Computed values

AM05 run on ZrHf3C4 (space group Pmmm) finished: average volume per atom = 12.3 A^3/atom
RPA@r2SCAN run on VWP2 (space group P-3m1) finished: E_f = -0.64 eV atom⁻¹